DFT results

Sn₇O₈ (space group F-43m, #216) / r²SCAN / calculated E_gap 1.77 eV
Li3SbO4 (space group P2/c) / r²SCAN / incompressibility 97 GPa
Pb₄Ru₄O₁₃ (space group F-43m, #216) / r2SCAN+rVV10 / largest site-resolved magnetic moment 1.04 μ_B / magnetization 0.00 T / Fermi-level spin polarization magnitude 0.00 % / ferromagnetic stabilization energy relative to the lowest competing magnetic order -121 meV per magnetic atom
L12 TiCo₃ (space group Pm-3m, #221) / r²SCAN / incompressibility 201 GPa
Ni₇CuGe₂Si₂ (space group Pm, #6), (100) surface plane / r²SCAN (remark: on the Cu side of (100), next to Cu, Ni and Si) / final-state energy for H₂ dissociation onto adjacent sites (r2SCAN) -0.58 eV
AgCuMgSiS₄ (space group Pc, #7), (010) surface plane / the study of adsorption in HSE06 (starting from r2SCAN's structures) / CO adsorption energy (HSE06) -0.44 eV
NiTe3 (space group C2/m), (111) surface, no spin / r2SCAN+rVV10 (remark: perhaps lowered by a distortion) / surface formation energy 0.28 J m-2
InSn4Te2 (space group R3m), (0001) surface / r²SCAN (remark: may be polar) / surface formation energy 0.06 J m-2
Ti₃ZnC (space group Pm-3m, #221) / r²SCAN / weighted surface energy of the Wulff shape 2.26 J m-2 / Wulff area fraction of the main facet family 66 % / flatness of the Wulff polyhedron 1 / elongation of the Wulff shape 1 / particle sphericity from the Wulff construction 0.91 / formation energy ΔE_f for a 5 nm crystallite -0.300 eV per atom
NaCu5V2O12 (space group Pn-3), (111) surface / r²SCAN / surface formation energy 0.87 J m-2
Ca₄LaAsTe₄ (space group I4/m, #87), neutral vacancy on the Te sublattice, Te-rich / r2SCAN+rVV10 / ΔE_f 4.37 eV
zircon-type YVO₄, (100) surface plane / r²SCAN / E_vac − E_VBM 7.57 eV